Calculations on an ordered monolayer of the carboxylic acid C12H24O3 (R-COOH → RCOO* + ½ H2, R = 11-hydroxyundecyl) on bare Co(0001) with BEEF-vdW on rev-vdW-DF2 geometries (remark: this kind of calculation missed its lab check) yield a molecular areal density of lowest energy per molecule (candidates 3.81, 4.76 and 5.44) of 4.76 molecules/nm².

Calculations on an ordered monolayer of C6H6O (R-OH → RO* + ½ H2, R = phenyl) on pristine Pt(111) with BEEF-vdW on rev-vdW-DF2 geometries (remark: this kind of calculation missed its lab check) yield a molecular areal density of lowest energy per molecule (candidates 3.75, 4.28 and 5) of 3.75 molecules/nm².

Calculations on an ordered monolayer of the amine C18H39N (R-NH2 → RNH2*, R = octadecyl) on bare Ta(110) with BEEF-vdW on rev-vdW-DF2 geometries (remark: this kind of calculation missed its lab check) yield a molecular areal density of lowest energy per molecule (candidates 3.72, 4.35 and 5.21) of 4.35 molecules/nm².

With rev-vdW-DF2, we obtain for an ordered monolayer of the amine C18H39N (R-NH2 → RNH2*, R = octadecyl) on clean β-Mo₂N(001) slab (remark: this kind of calculation missed its lab check; r2SCAN+rVV10's magnetism here may be an artefact) an optimal packing density in terms of energy per molecule, comparing 3.69 and 5.54 of 3.69 molecules/nm².

Calculations on an ordered monolayer of the amine C6H7N (R-NH2 → RNH2*, R = phenyl) on bare GaN(10-10) with rev-vdW-DF2 (remark: this kind of calculation missed its lab check; at one density or more, protons moved, so the layer isn't quite the equation's product) yield a molecular areal density of lowest energy per molecule (candidates 2.43, 3.04 and 4.06) of 3.04 molecules/nm².

With rev-vdW-DF2, we obtain for an ordered monolayer of the phosphonic acid C8H19O3P (R-PO(OH)2 → RPO3H* + H*, R = octyl, H* on a surface anion) on bare (100)-oriented MgO surface (remark: this kind of calculation missed its lab check; at one density or more, protons moved, so the layer isn't quite the equation's product; at one density or more, the molecules pull a cation off the surface, and may etch it) a molecular areal density of lowest energy per molecule (candidates 3.25, 3.79 and 4.55) of 4.55 molecules/nm².

Calculations on an ordered monolayer of the phosphonic acid C11H23O3P (R-PO(OH)2 → RPO3H* + H*, R = undec-10-enyl, H* on a surface anion) on adsorbate-free rutile-type TiO₂(110) with optB88-vdW on rev-vdW-DF2 geometries (remark: this kind of calculation missed its lab check; sensitive to the slab's thickness; at one density or more, not every molecule is bonded to the surface; at one density or more, protons moved, so the layer isn't quite the equation's product) yield a molecular areal density of lowest energy per molecule (candidates 2.61, 3.49 and 5.23) of 2.61 molecules/nm².

Calculations on an ordered monolayer of the amine C18H39N (R-NH2 → RNH2*, R = octadecyl) on pristine Ti(0001) with optB88-vdW on rev-vdW-DF2 geometries (remark: this kind of calculation missed its lab check; r2SCAN+rVV10's magnetism here may be an artefact; at one density or more, without spin, though the layer may be magnetic) yield a molecular areal density of lowest energy per molecule (candidates 3.85, 4.49 and 5.39) of 3.85 molecules/nm².

With rev-vdW-DF2, we obtain for an ordered monolayer of the phosphonic acid C2H7O3P (R-PO(OH)2 → RPO3H* + ½ H2, R = ethyl) on bare Cu(100) (remark: this kind of calculation missed its lab check; at one density or more, a proton has passed between the heads, so the equation gives their average form) a molecular areal density of lowest energy per molecule (candidates 3.94, 4.51 and 5.26) of 4.51 molecules/nm².

With rev-vdW-DF2, we obtain for an ordered monolayer of the amine C6H7N (R-NH2 → RNH2*, R = phenyl) on unpassivated (0001) face of hexagonal La₂O₃ (remark: this kind of calculation missed its lab check) a molecular areal density of lowest energy per molecule (candidates 2.99, 3.74 and 4.99) of 2.99 molecules/nm².

Calculations on an ordered monolayer of the phosphonic acid C7H9O3P (R-PO(OH)2 → RPO3H* + ½ H2, R = benzyl) on pristine Al(111) with r²SCAN+rVV10 on rev-vdW-DF2 geometries (remark: this kind of calculation missed its lab check) yield a molecular areal density of lowest energy per molecule (candidates 3.63, 4.15 and 4.84) of 3.63 molecules/nm².

Calculations on an ordered monolayer of the amine C12H27N (R-NH2 → RNH2*, R = dodecyl) on bare (10-10)-oriented AlN surface with rev-vdW-DF2 (remark: this kind of calculation missed its lab check; at one density or more, protons moved, so the layer isn't quite the equation's product) yield a molecular areal density of lowest energy per molecule (candidates 2.59, 3.24 and 4.32) of 2.59 molecules/nm².

Calculations on an ordered monolayer of the thiol C8H18S (R-SH → RS* + ½ H2, R = octyl) on bare CoSi2(111), ending in a Si-Co-Si trilayer with r²SCAN+rVV10 on rev-vdW-DF2 geometries (remark: this kind of calculation missed its lab check) yield a molecular areal density of lowest energy per molecule (candidates 3.28, 4.1 and 5.47) of 3.28 molecules/nm².

With BEEF-vdW on rev-vdW-DF2 geometries, we obtain for an ordered monolayer of the thiol C7H8S (R-SH → RS* + ½ H2, R = benzyl) on pristine Ag(111) (remark: this kind of calculation missed its lab check; without the metal adatoms that real thiolates bind) a molecular areal density of lowest energy per molecule (candidates 3.47, 3.97 and 4.63) of 3.97 molecules/nm².

With optB88-vdW on rev-vdW-DF2 geometries, we obtain for an ordered monolayer of the thiol C10H5F17S (R-SH → RS* + ½ H2, R = 1H,1H,2H,2H-perfluorodecyl) on bare Pd(111) (remark: this kind of calculation missed its lab check; r2SCAN+rVV10's magnetism here may be an artefact) a molecular areal density of lowest energy per molecule (candidates 2.54, 3.05 and 3.81) of 2.54 molecules/nm².

With r²SCAN+rVV10 on rev-vdW-DF2 geometries, we obtain for an ordered monolayer of the carboxylic acid C8H8O2 (R-COOH → RCOO* + H*, R = benzyl, H* on a surface anion) on bare (0001) surface of α-Al₂O₃ (remark: this kind of calculation missed its lab check; at one density or more, includes a rearrangement of the surface) a molecular areal density of lowest energy per molecule (candidates 2.56, 3.41 and 5.11) of 2.56 molecules/nm².

Calculations on an ordered monolayer of the carboxylic acid C8H8O2 (R-COOH → RCOO* + ½ H2, R = benzyl) on pristine Au(111) with r²SCAN+rVV10 on rev-vdW-DF2 geometries (remark: this kind of calculation missed its lab check; without the herringbone reconstruction) yield a molecular areal density of lowest energy per molecule (candidates 3.43, 3.92 and 4.58) of 3.43 molecules/nm².

Calculations on an ordered monolayer of the thiol C4H10S (R-SH → RS* + ½ H2, R = butyl) on clean tetragonal W₂N(001) with the β-Mo₂N structure with optB88-vdW on rev-vdW-DF2 geometries (remark: this kind of calculation missed its lab check) yield an optimal packing density in terms of energy per molecule, comparing 3.64 and 5.46 of 5.46 molecules/nm².

With BEEF-vdW on rev-vdW-DF2 geometries, we obtain for an ordered monolayer of the alcohol C12H26O (R-OH → RO* + ½ H2, R = dodecyl) on bare (110)-oriented NiAl surface (remark: this kind of calculation missed its lab check) an optimal packing density in terms of energy per molecule, comparing 3.46 and 4.33 of 4.33 molecules/nm².

With optB88-vdW on rev-vdW-DF2 geometries, we obtain for an ordered monolayer of the carboxylic acid C12H22O2 (R-COOH → RCOO* + ½ H2, R = undec-10-enyl) on pristine Rh(111) (remark: this kind of calculation missed its lab check) a molecular areal density of lowest energy per molecule (candidates 4.02, 4.6 and 5.36) of 4.60 molecules/nm².

With optB88-vdW on rev-vdW-DF2 geometries, we obtain for an ordered monolayer of the thiol C6H6S (R-SH → RS* + ½ H2, R = phenyl) on pristine Ir(111) (remark: this kind of calculation missed its lab check) a molecular areal density of lowest energy per molecule (candidates 3.93, 4.49 and 5.24) of 3.93 molecules/nm².

With BEEF-vdW on rev-vdW-DF2 geometries, we obtain for an ordered monolayer of the phosphonic acid C4H11O3P (R-PO(OH)2 → RPO3H* + H*, R = butyl, H* on a surface anion) on bare (110)-oriented RuO₂ surface (remark: this kind of calculation missed its lab check; r2SCAN+rVV10's magnetism here may be an artefact; at one density or more, not every molecule is bonded to the surface; at one density or more, a proton has passed between the heads, so the equation gives their average form; at one density or more, without spin, though the layer may be magnetic) a molecular areal density of lowest energy per molecule (candidates 2.55, 3.4 and 5.1) of 2.55 molecules/nm².

Calculations on an ordered monolayer of the carboxylic acid C8H8O2 (R-COOH → RCOO* + H*, R = benzyl, H* on a surface anion) on bare (111)-oriented Cu₂O surface with BEEF-vdW on rev-vdW-DF2 geometries (remark: this kind of calculation missed its lab check; a non-stoichiometric surface may be more stable; at one density or more, not every molecule is bonded to the surface; at one density or more, protons moved, so the layer isn't quite the equation's product; at one density or more, includes a rearrangement of the surface) yield an optimal packing density in terms of energy per molecule, comparing 3.23 and 4.84 of 3.23 molecules/nm².

With rev-vdW-DF2, we obtain for an ordered monolayer of the phosphonic acid C6H2F5O3P (R-PO(OH)2 → RPO3H* + H*, R = pentafluorophenyl, H* on a surface anion) on clean (001) surface of monoclinic WO₃ (remark: this kind of calculation missed its lab check; at one density or more, protons moved, so the layer isn't quite the equation's product) an optimal packing density in terms of energy per molecule, comparing 1.84 and 3.69 of 3.69 molecules/nm².